DFT results

DD-r2SCAN run on ZnTe, bismuth dopant on a zinc site, lowest-energy configuration for each charge state (remark: not checked against measurements) finished: transition level above valence band (+1/0) = 1.58 eV, pressure coefficient of the transition level's height above the valence band (+1/0) = -25 meV/GPa, pressure coefficient of the transition level's depth below the conduction band (+1/0) = 130 meV/GPa
HSE run on ferroelectric LiNbO3 (R3c), Ir on Nb's site (remark: spin-orbit coupling matters here, and is left out; less sure for a partly filled d or f shell; a charge may not be stable; the host's gap is unsure) finished: transition level above valence band (+4/+3) = 0.61 eV, transition level below conduction band (+4/+3) = 4.52 eV, transition level above valence band (+3/+2) = 0.84 eV, transition level below conduction band (+3/+2) = 4.29 eV
r2SCAN with HSE06 band edges run on yttrium aluminum garnet (Y3Al5O12), palladium dopant on an yttrium site (remark: less sure for a partly filled d or f shell; the host's gap may be too narrow) finished: transition level above valence band (+1/0) = 1.58 eV, transition level below conduction band (+1/0) = 4.67 eV, transition level above valence band (0/-1) = 2.65 eV, transition level below conduction band (0/-1) = 3.60 eV, transition level above valence band (-1/-2) = 4.22 eV, transition level below conduction band (-1/-2) = 2.04 eV
HSE run on sapphire (Al2O3), hydrogen interstitial adjacent to a hafnium dopant on an aluminum site, lowest-energy configuration for each charge state (remark: the pair may not be bound; not checked against measurements) finished: transition level above valence band (+2/0) = 4.28 eV, pressure coefficient of the transition level's height above the valence band (+2/0) = -12 meV/GPa, pressure coefficient of the transition level's depth below the conduction band (+2/0) = 63 meV/GPa
r2SCAN with HSE06 band edges run on cubic perovskite SrTiO3, carbon dopant on an oxygen site (remark: a charge may not be stable; an unsure finite-size correction; the host's gap is unsure) finished: transition level above valence band (+6/+4) = 2.42 eV, transition level below conduction band (+6/+4) = 0.91 eV
HSE run on tetragonal PbTiO3 (P4mm), Er on Pb's site (remark: the host's gap is unsure; this method missed its lab check; 4f levels left out) finished: transition level above valence band (+1/0) = 2.85 eV, transition level below conduction band (+1/0) = 0.26 eV
HSE run on ZrSiO4 (I4_1/amd, No. 141), molybdenum dopant on a zirconium site (remark: less sure for a partly filled d or f shell; the host's gap may be too narrow) finished: transition level above valence band (+2/+1) = 1.60 eV, transition level below conduction band (+2/+1) = 4.86 eV, transition level above valence band (+1/0) = 2.91 eV, transition level below conduction band (+1/0) = 3.54 eV, transition level above valence band (0/-1) = 4.22 eV, transition level below conduction band (0/-1) = 2.24 eV
DD-r2SCAN run on β-Ga2O3 (C2/m), N on O's site next to S on O's site, in its lowest form at each charge (remark: its two charges lie on unlike sites or axes; not checked against measurements) finished: transition level above valence band (+1/-1) = 3.65 eV, pressure coefficient of the transition level's height above the valence band (+1/-1) = 5 meV/GPa, pressure coefficient of the transition level's depth below the conduction band (+1/-1) = 39 meV/GPa
DD-RSH-CAM run on rhombohedral LaAlO3, calcium dopant on an aluminum site (remark: r2SCAN misplaces the host's 4f levels; a charge may not be stable; the host's gap may be too wide; this method missed its lab check) finished: transition level above valence band (0/-1) = 1.36 eV, transition level below conduction band (0/-1) = 5.06 eV
HSE run on ordered GeSe0.25S0.75 (P-1, No. 2), gold interstitial, atomically ordered alloy (remark: a lower state may be missing; spin-orbit coupling matters here, and is left out; less sure for a partly filled d or f shell; this method missed its lab check) finished: transition level above valence band (+1/-1) = 1.10 eV, transition level below conduction band (+1/-1) = 0.54 eV
HISS run on Ge, carbon substitutional adjacent to a bismuth substitutional, M_tot = 1 μ_B at q = 0, M_tot = 0 μ_B at q = -1 (remark: this method missed its lab check) finished: transition level above valence band (0/-1) = 0.91 eV, transition level below conduction band (0/-1) = 0.15 eV
HISS run on 3C-SiC, gallium dopant on a silicon site, M_tot = 1 μ_B at q = 0, M_tot = 0 μ_B at q = -1 (remark: this method missed its lab check) finished: transition level above valence band (0/-1) = 0.47 eV, transition level below conduction band (0/-1) = 2.28 eV; vs measured: SiC (3C, F-43m): defect level above the valence band 0.344 eV (for Ga, 300 K, acceptor), defect level above the valence band 0.34 eV (for Ga, acceptor)
r2SCAN+rVV10+SOC run on tin adatom on free-standing single-layer 1T-PtSe2 (remark: such values missed their lab check) finished: transition level above valence band (+2/+1) = -0.32 eV, transition level below conduction band (+2/+1) = 1.72 eV, transition level relative to the vacuum level (+2/+1) = -6.08 eV, transition level above valence band (+1/0) = 0.26 eV, transition level below conduction band (+1/0) = 1.14 eV, transition level relative to the vacuum level (+1/0) = -5.49 eV
r²SCAN run on amorphous InGaZnO4 containing an O_i defect, at a site where it rests at charge 0 as a peroxide ion, with O bonded to Ga at 2.00 Å, Zn at 2.28 Å, and O bonded to Ga at 1.93 Å, Zn at 2.14 Å, In at 2.43 Å (remark: a learned potential made the glass; not checked against measurements, and a related check on crystals missed; one site in one model) finished: transition level above valence band (0/-2) = 0.36 eV
DD-r2SCAN run on CaF2 (Fm-3m, No. 225), lanthanum dopant on a calcium site, M_tot = 0 μ_B at q = +1, M_tot = 1 μ_B at q = 0 finished: transition level above valence band (+1/0) = 10.95 eV, transition level below conduction band (+1/0) = 1.81 eV
DD-RSH-CAM run on ordered Sc0.125Al0.875N (Cm, No. 8), palladium interstitial, atomically ordered alloy (remark: a lower state may be missing; less sure for a partly filled d or f shell; this method missed its lab check) finished: transition level above valence band (+4/+2) = 0.68 eV, transition level below conduction band (+4/+2) = 5.32 eV, transition level above valence band (+2/+1) = 1.73 eV, transition level below conduction band (+2/+1) = 4.27 eV
r2SCAN+rVV10 on r2SCAN geometries run on interstitial Rh in amorphous ZrO2, averaged over the lowest-energy site in each cell (remark: not checked against measurements; a learned potential made the glass) finished: transition level above valence band (+3/+2) = 1.79 eV, transition level above valence band (+2/+1) = 2.00 eV, transition level above valence band (+1/-1) = 2.85 eV
DD-r2SCAN run on baddeleyite-type HfO2, zirconium dopant on a hafnium site adjacent to a lanthanum dopant on a hafnium site, M_tot = 1 μ_B at q = 0, M_tot = 0 μ_B at q = -1 finished: transition level above valence band (0/-1) = 1.20 eV, transition level below conduction band (0/-1) = 5.38 eV
DD-RSH-CAM run on 1T-HfS2 (P-3m1), interstitial Au (remark: a lower state may be missing; spin-orbit coupling matters here, and is left out; less sure for a partly filled d or f shell; a charge may not be stable; this method missed its lab check) finished: transition level above valence band (+2/+1) = 0.49 eV, transition level below conduction band (+2/+1) = 1.58 eV
DD-r2SCAN run on AlN, arsenic dopant on an aluminum site, M_tot = 0 μ_B at q = 0, M_tot = 1 μ_B at q = -1 (remark: one charge is never the lowest (negative U)) finished: transition level above valence band (0/-1) = 5.12 eV, transition level below conduction band (0/-1) = 1.53 eV
DD-RSH-CAM run on MgZnO2 (Pmc21), B on O's site, an ordered alloy, on the 2a site with 2 Mg + 2 Zn neighbours at a mean 1.98 Å (remark: an unsure finite-size correction; the host's gap may be too wide) finished: transition level above valence band (+5/+3) = 2.93 eV, transition level below conduction band (+5/+3) = 2.81 eV
DD-r2SCAN run on wurtzite GaN (P63mc), F on N's site next to Zn on Ga's site, in its lowest form at each charge (remark: not checked against measurements) finished: transition level above valence band (+1/-1) = 3.40 eV, pressure coefficient of the transition level's height above the valence band (+1/-1) = 0 meV/GPa, pressure coefficient of the transition level's depth below the conduction band (+1/-1) = 37 meV/GPa
HSE run on monoclinic ZrO2, yttrium dopant on a zirconium site adjacent to a titanium dopant on a zirconium site, lowest-energy configuration for each charge state (remark: the pair may not be bound; not checked against measurements) finished: transition level above valence band (-1/-2) = 4.06 eV, pressure coefficient of the transition level's height above the valence band (-1/-2) = 16 meV/GPa, pressure coefficient of the transition level's depth below the conduction band (-1/-2) = -19 meV/GPa
HSE run on ordered ZnSe0.25S0.75 (P-43m, No. 215), iridium dopant on a zinc site, atomically ordered alloy (remark: spin-orbit coupling matters here, and is left out; less sure for a partly filled d or f shell; the host's gap may be too narrow) finished: transition level above valence band (+1/0) = 0.91 eV, transition level below conduction band (+1/0) = 2.12 eV, transition level above valence band (0/-1) = 2.36 eV, transition level below conduction band (0/-1) = 0.67 eV